rev-vdW-DF2 predicts that Mo(CH2CHCHCH2)3(g) + 12 H2O(g) → Mo(s) + 12 CO(g) + 21 H2(g) (remark: this method missed its lab check, putting depositions too far uphill) has a reaction energy (electronic) of 19.10 eV, a thermodynamic driving force as ΔG of reaction at 200 °C, each gas at 1 bar of 2.04 eV, a thermodynamic driving force as ΔG of reaction at 300 °C, each gas at 1 bar of -0.60 eV and a thermodynamic driving force as ΔG of reaction at 400 °C, each gas at 1 bar of -3.28 eV. optB88-vdW//rev-vdW-DF2 predicts that the reaction 1/2 [RuF5]2(g) + 5/2 CH3CH2OH(g) → Ru(s) + 5/2 CH3CHO(g) + 5 HF(g) (remark: this method missed its lab check, putting depositions too far uphill) has a reaction energy (electronic) of -0.96 eV, a thermodynamic driving force as ΔG of reaction at 200 °C, each gas at 1 bar of -4.46 eV, a thermodynamic driving force as ΔG of reaction at 300 °C, each gas at 1 bar of -5.11 eV and a thermodynamic driving force as ΔG of reaction at 400 °C, each gas at 1 bar of -5.76 eV. RPBE//rev-vdW-DF2 predicts that the reaction 1/2 [RhCl3]2(g) + 3/4 Si2H6(g) → Rh(s) + 3/2 SiCl2(g) + 9/4 H2(g) (remark: this method missed its lab check, putting depositions too far uphill) has a reaction energy (electronic) of -1.81 eV, a thermodynamic driving force as ΔG of reaction at 200 °C, each gas at 1 bar of -3.41 eV, a thermodynamic driving force as ΔG of reaction at 300 °C, each gas at 1 bar of -3.70 eV and a thermodynamic driving force as ΔG of reaction at 400 °C, each gas at 1 bar of -4.00 eV.